DFT results

a mean-field microkinetic model on r2SCAN+rVV10//rev-vdW-DF2 (worse than guessing on published processes) run on Ru grown on Ru(0001) by thermal ALD from alternating Ru(C6H6)(chd) and H2 pulses, doses: 10 Pa for 2 s then 100 Pa for 10 s, with 5 s purges, chd: 1,3-cyclohexadiene (remark: this model missed its lab check; the model has no sink for the precursor's carbon, so any that stays limits growth; self-limited growth, with solid C favoured; growth that counts as self-limited may still rise with the dose) finished: net growth per cycle (GPC) of Ru at 200 °C = 0.30 atoms/nm², net growth per cycle (GPC) of Ru at 400 °C = 1.0 atoms/nm²